First-principles data

Formula & Space group & Case & Method & Result \\
\hline
Al$_{2}$InF$_{9}$ & P-3m1 & - & DFT-PBEsol & bulk modulus 115 GPa \\
(100) B11 TiCu surface & - & 7.7 Å slab & DFT-PBEsol & average nearest-neighbour interatomic distance 2.540 Å; distance between the top and bottom atomic planes of the slab 6.046 Å; min. internuclear distance 2.485 Å \\
Sr$_{2}$ZnTeO$_{6}$ & Fm-3m & - & DFT-PBE & bulk modulus 114 GPa \\
α-quartz BeF2 & P3121 & (0001) surface, 5.3 Å film & DFT (LDA) & ionisation energy 9.14 eV \\